Simulation summary

Within rev-vdW-DF2 with spin-orbit coupling, a bilayer of MoSSe (Se-Mo-S from the bottom) on MoSe2 in AbA BaB stacking (sites lettered from the bottom, anions in capitals, strained to a common lattice) (remark: not checked against measurements) is found to have a zone-center VBM energy with the top-side vacuum level set to zero of -6.044 eV, a layer-resolved VBM weight (layer 1, numbered bottom to top) of 25 %, a layer-resolved VBM weight (layer 2, numbered bottom to top) of 75 %, a CB edge position (0.55 of the way from the zone centre to K) vs. top vacuum level of -4.897 eV, a layer-projected weight of the conduction band minimum (CBM) on layer 1 from the bottom of 64 % and a layer-projected weight of the conduction band minimum (CBM) on layer 2 from the bottom of 36 %.

Within RPBE-D3//r2SCAN+rVV10, AlEt3 adsorbed on Si(100)-(2×1), with one Cl on each dimer atom (coverage 0.85 per nm², reacted: split into AlC4H10Cl (with Cl from the surface, unbound) and C2H5 (on Si), 1 Al-C bond opened) (remark: not checked against measurements; counts from the monomer, though the vapour can be largely dimers; other products may be lower) is found to have a reactive adsorption energy relative to the gas-phase molecule (negative = exothermic) of -1.47 eV.

An O atom (bonded to 2 In and 1 Ga at 1.85 to 2.26 Å) in In-Ga-Zn oxide (amorphous, 5:1:6 metal atomic ratio) (undefected host, quenched structure no. 3) was studied in LAK on r2SCAN geometries (remark: such values missed their lab check; a learned potential made the glass), where its ¹⁷O quadrupolar coupling constant C_Q equals -4.69 MHz.

the formation of cyclo[CCHCHCHCH]* and H* from a chemisorbed Cp ligand on Rh(211) was studied in harmonic transition-state theory on r2SCAN+rVV10//rev-vdW-DF2 (remark: the same calculation in rev-vdW-DF2 missed its lab check on barriers; the slab's lower magnetic state isn't used), where its log10 k<sub>fwd</sub> (s⁻¹) at 200 °C equals 8.1, its log10 k<sub>fwd</sub> (s⁻¹) at 300 °C equals 9.1, its log10 k<sub>fwd</sub> (s⁻¹) at 400 °C equals 9.7 and its log10 of the reverse reaction rate per site in s⁻¹ at unit coverages and 300 °C equals 6.8.

Within ωB97M-V//ωB97X-D3(BJ), gaseous MnH (name: manganese monohydride) (remark: not checked against measurements; a ground state's spin is unsure) is found to have a vertical ionisation energy (VIE) of 7.06 eV, an IP_ad of 6.97 eV, a vertical first electron affinity of 0.90 eV and an electron affinity E(optimized neutral) − E(optimized anion) of 0.93 eV.

Within r2SCAN, Hf<sub>Al</sub> in YAl<sub>3</sub>N<sub>4</sub> (#8) (chemically ordered alloy, 2a site, 4 N neighbors, mean bond length 1.95 Å) is found to have an unpaired-electron count n<sub>unp</sub> at a net charge of +1 of 0.0 and an unpaired-electron count n<sub>unp</sub> at a net charge of 0 of 1.

Within ωB97X-D3(BJ), the transition state of the gas-phase reaction Al(CH3)3 + SiH3OH → Al(OSiH3)(CH3)2 + CH4 (singlet path; second reactant: a molecular model of a lone silanol, in its smallest model; surface modeled: silica) is found to have a d(H–C) of the forming bond of 1.54 Å and a Mayer bond order between the bond-forming H and C atoms of 0.34.

Within rev-vdW-DF2//r2SCAN+rVV10, the reaction MeSH → CH3S* + H* (MeSH = methanethiol) on clean (0001) facet of Ru (supercell area of 1.01 nm²) (remark: r2SCAN+rVV10 missed its lab check on barriers) is found to have a transition-state energy relative to the adsorbed state of 0.18 eV and an energy of the transition state with respect to the separated reactants of -1.39 eV.

A surface Ti atom (bonded to 8 Si, and to F of the adsorbate; 0.1 Å above the adsorbate-free surface's top heavy atom) beside reacted WF6 (split into F4W (on Si and Ti), F (on Si and Ti) and F (on Ti)) on pristine C54 TiSi<sub>2</sub>(001) (adsorbed at a surface density of 0.64 × 10¹⁴ per cm²) was studied in PBEsol ΔSCF on r2SCAN+rVV10 geometries (remark: its lab check passed, but had no case like this; the thin slab distorts; the surface is metastable, as it has a lower form; its calibration, in a metal, may not carry over; other products may be lower), where its Ti 2p3/2 binding energy (referenced to the Fermi level, calibrated to one measured line) equals 454.11 eV.

C at the coincidence interface of Cu(001) with TiN(001) (most stable interstitial site, one solute atom per 0.83 nm², matched at 13:9 surface cells, rotated by 33.7°, TiN strained by 1.5% and 1.5%) was studied in r2SCAN (remark: not checked against measurements; an idealized interface, with no sites tried inside the TiN), where its energy change on moving the solute from an interstitial site in bulk Cu to the segregation site equals -1.45 eV.

Within optB88-vdW//r2SCAN+rVV10, the reaction [C6H5N]H* + Ru(EtCp)(dmpd) → [C6H5N]Ru(EtCp)* + Hdmpd (Ru(EtCp)(dmpd) = (2,4-dimethylpentadienyl)(ethylcyclopentadienyl)ruthenium) at a full inhibitor layer of aniline (bound by aniline → C6H6N* + ½ H2; 4.5 per nm²), less one molecule per cell, on bare (100) face of TiN (supercell area of 1.78 nm²) (remark: not checked against measurements; from a constrained structure, not a true saddle; its electronic state is in doubt) is found to have a transition-state energy relative to the adsorbed state of 4.81 eV.

Within ωB97M-V/C-PCM//B3LYP-D4, F⁻-mediated splitting of GeH<sub>2</sub>(OH)-SiH<sub>3</sub> (SiGe model cluster) at its Ge–Si bond under aqueous conditions (associative attack at 1 molar etchant, with 3 more water molecules included explicitly) (remark: this method missed its lab check; ωB97M-V's barriers for Ge and SiGe are far above those from measured etch rates) is found to have a largest free energy barrier at 25 °C measured from the reactants or any preceding minimum of 126.5 kJ/mol and a log10 of the pseudo-first-order Eyring rate constant per bond in s⁻¹ at 25 °C and 1 mol/L etchant of -9.4.